Computed values

* Ag₂POF₅ (Imm2, orthorhombic): r²SCANh atomic volume 15.8 Å³/atom
* KCs₄CuO₂Se (P4/mmm, tetragonal): MACE-MPA-0 (machine-learned potential) atomic volume 35.2 Å³/atom
* CaLa₂ZrO₆ (R3, rhombohedral): DFT (PBEsol) atomic volume 14.7 Å³/atom
* TiRuNiAl (P4mm, tetragonal): OFR2 atomic volume 13.2 Å³/atom
* Ge₅Si (I4̄m2, tetragonal), ε_biax = +1.6% in the (001) plane: SOGGA atomic volume 22.4 Å³/atom
* SnGe (P63mc), +1% uniaxial strain along [0001]: mBEEF atomic volume 29.2 Å³/atom
* K₂CdTiO₄ (I4̄, tetragonal): r2SCAN meta-GGA atomic volume 17.3 Å³/atom
* ZrTiSe₆ (Pm, monoclinic): HSE06+D3(BJ) atomic volume 21.2 Å³/atom